Computed values

Q: What does r²SCAN give for interstitial Na (Na_i) diffusion in WSi2 (space group I4/mmm, no. 139)?
A: The magnetic moment of the sodium atom in the minimum-energy configuration is 0.0 Bohr magnetons, the defect-induced volume change upon relaxation, lowest-energy state is 22.8 Å³, the shortest Na-Si distance in the lowest-energy state is 2.22 Å and the shortest Na-W distance in the lowest-energy state is 2.50 Å.